compound, case, method, remark, result
"C dangling bond (backed by three Si, a C adatom on the hollow site) near the interface of SiO2 on the polar faces of 4H-SiC (model 3)", 0.4 Å into a-SiO2 from interface 1 (a-SiO2 on Si-face (0001) 4H-SiC), TASK, one site in one model; shallow levels aren't counted, stable charge with the Fermi level at the VBM of 4H-SiC 0.00 e; stable charge with the Fermi level at the CBM of 4H-SiC -1 e
pristine (001) facet of monoclinic-phase WO3, "ordered monolayer of the thiol C12H10S (R-SH → RS* + H*, R = biphenyl-4-yl, H* on a surface anion)", optB88-vdW on rev-vdW-DF2 geometries, "this kind of calculation missed its lab check; at one density or more, protons moved, so the layer isn't quite the equation's product", packing density with the lowest energy per molecule (out of 1.84 and 3.69) 3.69 molecules/nm²
diamond cubic Si, "tin-platinum pair (Sn(Si)–Pt(Si)), spin magnetic moments of 1 and 0 μB in charge states +1 and 0, respectively", HISS, the spin is unsure; this method missed its lab check, transition level above valence band (+1/0) 0.46 eV; transition level below conduction band (+1/0) 0.96 eV
tetragonal SrTiO3, "missing titanium atom (v(Ti)), charge -1, spin 1/2, about C1 symmetry, nucleus: Ti with 6 O at 1.78 to 2.39 Å, 3.39 Å from the atom with the most spin", r2SCAN on HSE06 geometries, this charge is never the stable one; the state is in doubt; some of the distortion may be the host's own; in a test radical the isotropic part was over 25% off the all-electron value, isotropic ⁴⁷Ti hyperfine coupling a 0.25 MHz; axial ⁴⁷Ti hyperfine coupling b (A∥ = a + 2b) -0.91 MHz